BeCu3Se2Te2 [C2, no. 5] by vdW-DF-cx (remark: doubtful: it includes the strain energy of another functional's geometry) => ΔH_mix relative to Be2SeTe (I-42d) and Cu2SeTe (I-42d) 17.39 meV/atom
BeCuSeTe [Cc, no. 9] by HSE06 (remark: doubtful: it includes the strain energy of another functional's geometry) => ΔH_mix relative to Be2SeTe (I-42d) and Cu2SeTe (I-42d) 38.16 meV/atom